[r2SCAN+rVV10] film of tetragonal TaRu(101) on cubic NdSb(100): work of separation W_sep = 2.44 J/m^2, shortest distance across the interface = 2.77 angstrom, contact potential difference Φ(film) − Φ(substrate) = 0.753 eV
[r2SCAN+rVV10] film of cubic CaS(100) on rhombohedral RbErS2(0001): work of separation W_sep = 0.154 J/m^2, shortest distance across the interface = 3.60 angstrom, interfacial dipole = 0.351 eV
[r2SCAN+rVV10] film of orthorhombic YAlO3(100) on orthorhombic ZrO2(100), coincidence cell 3: work of separation W_sep = 2.31 J/m^2, shortest distance across the interface = 1.84 angstrom, interfacial dipole = -0.884 eV
[r2SCAN+rVV10] film of W(110) (Im-3m) on tetragonal YPO4(110) (remark: this method failed a lab check: work of separation): work of separation W_sep = 1.36 J/m^2
[r2SCAN+rVV10] film of orthorhombic Pd2B(010) on tetragonal MgSb2O6(100) (remark: this method failed a lab check: work of separation): work of separation W_sep = 3.21 J/m^2
[r2SCAN+rVV10] film of orthorhombic BaZnOS(010) on cubic PbSe(100): work of separation W_sep = 0.386 J/m^2, shortest distance across the interface = 3.04 angstrom, interfacial dipole = 0.0283 eV
[r2SCAN+rVV10] film of monoclinic MoTe2(001) on tetragonal ZnF2(100) (remark: this method failed a lab check: work of separation): work of separation W_sep = 0.268 J/m^2
[r2SCAN+rVV10] F-43m CdTe(110) on I-42d CuInTe2(110): work of separation W_sep = 0.826 J/m^2, shortest distance across the interface = 2.56 angstrom, interfacial dipole = -0.0727 eV
[r2SCAN+rVV10] film of hexagonal TaB2(10-12) on cubic Fe(100): work of separation W_sep = 4.28 J/m^2, shortest distance across the interface = 2.02 angstrom, contact potential difference Φ(film) − Φ(substrate) = 0.287 eV
[r2SCAN+rVV10] film of cubic ZrMo2(100) on cubic La(100): work of separation W_sep = 3.01 J/m^2, shortest distance across the interface = 2.56 angstrom, contact potential difference Φ(film) − Φ(substrate) = 0.913 eV
[r2SCAN+rVV10] film of rhombohedral ScCl3(0001) on rhombohedral NaBiO3(0001): work of separation W_sep = 0.203 J/m^2, shortest distance across the interface = 2.78 angstrom, interfacial dipole = 0.376 eV
[r2SCAN+rVV10] film of rhombohedral Ba2PCl(10-14) on cubic CdTe(100): work of separation W_sep = 0.830 J/m^2, shortest distance across the interface = 2.55 angstrom, interfacial dipole = -2.06 eV